Computed values

Sc₂Al₃BN₆ in Cm
functional: DFT (r2SCAN)
mass density: 3.418 g/cm^3
avg. NN distance rNN: 1.810 Å
unit-cell parameter a: 11.43 Å
b lattice parameter: 3.157 Å
c: 7.288 Å
lattice angle β of the conventional cell: 100.9 deg

Mn2CuZn in P4/mmm
functional: DFT (PBE)
remark: not the ground state
mass density: 7.384 g/cm^3
avg. NN distance rNN: 2.588 Å
unit-cell parameter a: 3.054 Å
c: 5.757 Å
mean bond length between the Cu site and its 14 nearest neighbours: 2.758 Å

Ti₄AlSi₃ in I4/mmm
functional: DFT (r2SCAN)
mass density: 4.298 g/cm^3
avg. NN distance rNN: 2.739 Å
unit-cell parameter a: 5.477 Å
c: 7.797 Å
mean bond length between the Al site and its 12 nearest neighbours: 2.745 Å

AgNi₂Sn in Pmm2
functional: DFT (PBEsol)
mass density: 10.01 g/cm^3
avg. NN distance rNN: 2.647 Å
unit-cell parameter a: 4.343 Å
b lattice parameter: 5.388 Å
c: 4.877 Å
mean bond length between the Ni site and its 12 nearest neighbours: 2.717 Å

Au₃Br₂I in I4/mmm
functional: DFT (PBEsol)
mass density: 10.36 g/cm^3
avg. NN distance rNN: 2.750 Å
unit-cell parameter a: 4.078 Å
c: 16.91 Å
mean bond length between the Au site and its 6 nearest neighbours: 2.863 Å

CdHfCl₆ in R3̄m
functional: rev-vdW-DF2
mass density: 3.035 g/cm^3
avg. NN distance rNN: 2.486 Å
c: 6.552 Å
mean bond length between the Hf site and its 6 nearest neighbours: 2.460 Å

Li3In in Fm-3m, -3% uniaxial strain along [110]
functional: DFT (PBE)
mass density: 3.098 g/cm^3
avg. NN distance rNN: 2.850 Å
distance from indium to the closest atom in its first coordination shell: 2.858 Å
maximum distance from In to its first-shell neighbors: 2.884 Å
average Poisson strain: 1.096 %

spinel ZnNi₂O₄
functional: DFT (PBEsol)
mass density: 6.035 g/cm^3
avg. NN distance rNN: 1.939 Å
unit-cell parameter a: 8.159 Å
minimum distance from Ni to any other atom: 1.936 Å

ordered NbAs₀.₅P₀.₅ in Pc
functional: DFT (r2SCAN)
mass density: 7.231 g/cm^3
avg. NN distance rNN: 2.565 Å

Re₃MoS₄Se₄ in Pm
functional: PBE+D3(BJ)
mass density: 8.271 g/cm^3
avg. NN distance rNN: 2.429 Å
unit-cell parameter a: 5.688 Å
b lattice parameter: 3.139 Å
c: 12.36 Å
lattice angle β of the conventional cell: 90.02 deg

SrBiCuSe₃ in Cmcm
functional: DFT (PBE)
mass density: 6.412 g/cm^3
avg. NN distance rNN: 2.697 Å
unit-cell parameter a: 4.175 Å
b lattice parameter: 13.54 Å
c: 10.94 Å
mean first-shell distance at the Se site: 2.543 Å

Cs₂NaNiF₆ in Fm3̄m
functional: DFT (PBEsol)
mass density: 4.825 g/cm^3
avg. NN distance rNN: 2.179 Å
unit-cell parameter a: 8.596 Å
mean bond length between the Ni site and its 6 nearest neighbours: 1.898 Å

HfNiGe in F4̄3m
functional: DFT (PBEsol)
mass density: 10.56 g/cm^3
avg. NN distance rNN: 2.510 Å
unit-cell parameter a: 5.797 Å
mean bond length between the Ge site and its 4 nearest neighbours: 2.510 Å

Nb2S5 in Cmmm
functional: DFT (PBE)
mass density: 3.305 g/cm^3
avg. NN distance rNN: 2.397 Å
unit-cell parameter a: 4.926 Å
b lattice parameter: 14.81 Å
c: 4.768 Å
mean first-shell distance at the S site: 2.434 Å

ordered Cs₀.₅Rb₀.₅Br in R3̄m
functional: DFT (PBE)
mass density: 3.353 g/cm^3
avg. NN distance rNN: 3.573 Å
unit-cell parameter a: 5.092 Å
c: 25.01 Å
mean bond length between the Br site and its 6 nearest neighbours: 3.605 Å

hexagonal close-packed Zr
functional: DFT (PBEsol)
mass density: 6.733 g/cm^3
avg. NN distance rNN: 3.151 Å
unit-cell parameter a: 3.187 Å
c: 5.115 Å
mean bond length between the Zr site and its 12 nearest neighbours: 3.169 Å
experimental value: density = 6500 kg/m³, or 6.5 g/cm³ (343 K), a = 3.231, c = 5.146 Å (α, hexagonal)